First-principles data

tetragonal Hf₃Zn₂Sn in P4/mmm, No. 123 by LAK → density of states within about 0.2 eV of the Fermi energy 0.633 states/eV per atom
hexagonal ZrAuHg₄ in P6/mmm, No. 191 by AM05 → density of states within about 0.2 eV of the Fermi energy 0.456 states/eV per atom
BaZn2Ge2 in I4/mmm by LDA (VWN) → density of states within about 0.2 eV of the Fermi energy 0.206 states/eV per atom
tetragonal Ge₂N₂O in I4/mmm, No. 139 by PBEsol → density of states within about 0.2 eV of the Fermi energy 0.128 states/eV per atom
hexagonal LaZnAl in P-6m2, No. 187 by WC → density of states within about 0.2 eV of the Fermi energy 0.957 states/eV per atom, average Fermi velocity 3.132 10⁵ m/s
trigonal Ga₄N₃P in P3m1, No. 156 by HSE06 → density of states within about 0.2 eV of the Fermi energy 0.039 states/eV per atom
BaCo2Sn2 in I4/mmm by r2SCAN → density of states within about 0.2 eV of the Fermi energy 0.845 states/eV per atom, spin polarization P close to the Fermi level -33.53 %, maximum spin magnetic moment on a single atom 1.653 μ_B
tetragonal YInCu in I4mm, No. 107 by LDA → density of states within about 0.2 eV of the Fermi energy 0.674 states/eV per atom, average Fermi velocity 4.635 10⁵ m/s
orthorhombic ordered Ta₀.₂Nb₀.₈N in Amm2, No. 38, using the TaW₄N₅ cell parameters by r2SCAN → density of states within about 0.2 eV of the Fermi energy 0.068 states/eV per atom
In2Te in R-3m by vdW-DF-cx → density of states within about 0.2 eV of the Fermi energy 0.355 states/eV per atom
tetragonal Ba₃Al₂Zn in P4/mmm, No. 123 by LDA → density of states within about 0.2 eV of the Fermi energy 0.844 states/eV per atom
cubic Sr₂AgZn in Fm-3m, No. 225 by LDA → density of states within about 0.2 eV of the Fermi energy 0.768 states/eV per atom, average Fermi velocity 5.320 10⁵ m/s, G_VRH 19.16 GPa, isotropic Young's modulus in the Voigt–Reuss–Hill (VRH) scheme 48.89 GPa, elastic stiffness constant C11 55.38 GPa, elastic stiffness constant C12 26.92 GPa
stannite-type Cu₂MnSnSe₄, (001) plane strained biaxially by +2%, remaining dimensions unchanged by N12 → density of states within about 0.2 eV of the Fermi energy 0.236 states/eV per atom, spin polarization P close to the Fermi level 21.52 %, maximum spin magnetic moment on a single atom 3.961 μ_B, strain energy 6.243 meV/atom, average in-plane stress (tensile positive) 2.323 GPa
rhombohedral Ir₄Ni in R-3m, No. 166, (0001) biaxial strain, ε = -2% by r2SCAN+rVV10 → density of states within about 0.2 eV of the Fermi energy 1.072 states/eV per atom, strain energy 28.55 meV/atom, average in-plane stress (tensile positive) -17.77 GPa
orthorhombic LaYGaGe in Amm2, No. 38 by r2SCAN → density of states within about 0.2 eV of the Fermi energy 0.745 states/eV per atom, average Fermi velocity 2.877 10⁵ m/s, direction-averaged Drude plasma frequency 3.075 eV, directionally averaged resistivity–mean free path product 19.07 10⁻¹⁶ Ω m²
Zr2MoAg in P4/mmm by r2SCAN+SOC → density of states within about 0.2 eV of the Fermi energy 0.813 states/eV per atom, average Fermi velocity 3.926 10⁵ m/s